First-principles data

Y2Se2S (space group Cmcm, no. 63) was studied in HSE06 + spin-orbit coupling, where its undoped conductivity over relaxation time (600 K) equals 1.4e-05 ×10¹⁸ per Ω m s and its undoped conductivity over relaxation time (900 K) equals 0.0016 ×10¹⁸ per Ω m s. C8H8N2Na2O14U (space group P-1) was studied in r2SCAN+U, where its rms displacement along one axis at 298 K (Na) equals 0.148 Å, its rms displacement along one axis at 298 K (U) equals 0.100 Å, its rms displacement along one axis at 298 K (C) equals 0.111 Å, its rms displacement along one axis at 298 K (O) equals 0.148 Å, its rms displacement along one axis at 298 K (N) equals 0.109 Å and its rms displacement along one axis at 298 K (H) equals 0.210 Å.